First-principles data

- BaSe3 in Cmcm, (001) surface, 14.6 Å film: LDA (remark: doubtful: it includes the strain energy of another functional's geometry) specific surface energy 0.32 J/m^2
- (010) NiTi surface in Pnma, film thickness 8.1 Å: MEAM (force field) specific surface energy 2.52 J/m^2
- (100) CuIrMg3 surface in Cmcm, film thickness 8.9 Å: r2SCAN+SOC (remark: doubtful: it includes the strain energy of another functional's geometry) specific surface energy 1.16 J/m^2
- (11-20) Al3Pt2 surface in P-3m1, film thickness 6.3 Å: HSE (remark: doubtful: it includes the strain energy of another functional's geometry) specific surface energy 1.55 J/m^2
- (11-20) BaGe2Ni surface in R-3m, film thickness 6.1 Å: PET-OMat-S (machine-learned potential) specific surface energy 0.60 J/m^2
- (10-10) Ca3GaIn2Mg3 surface in P-62m, film thickness 20.6 Å: PET-OMat-S (machine-learned potential) specific surface energy 0.73 J/m^2
- (311) SbTi3 surface in Pm-3m, film thickness 12.4 Å: SG4 (remark: doubtful: it includes the strain energy of another functional's geometry) specific surface energy 1.81 J/m^2
- (001) CuIrS2 surface in C2/m, film thickness 12.2 Å: HSE specific surface energy 0.87 J/m^2